B₂Al₂NAs₃ (C2) was studied in MS1, where its volume equals 14.8 Å³ per atom.